Calculated properties

LDA predicts that a (100) film of Mg2Ge3O8 (about 10 Å thick (on the ordered crystal's own axes), with Zn for the outermost Mg) has a CBM depth below vacuum of 4.05 eV.